Σ7(321)[-111] symmetric tilt GB of CsCl-type NiAl with Co replacing Al, with 1.09 solute atoms per square nanometre by DFT-PBEsol (remark: not checked against measurements) => segregation energy from the same sort of site in bulk NiAl (negative if bound) at the most stable site -0.31 eV